A Cd substitutional on In in bixbyite In2O3 in Ia-3 (net charge -1, at the In lattice position having 6 O atoms 2.13 to 2.23 Å away) was studied in r²SCAN (remark: such values missed their lab check, which had only other elements), where its initial-state In 3d core-level binding-energy shift relative to the perfect crystal, averaged over 6 atoms 3.4 Å from the defect center equals -0.42 eV and its initial-state In 3d core-level binding-energy shift relative to the perfect crystal, averaged over 3 atoms 3.8 Å from the defect center equals -0.34 eV.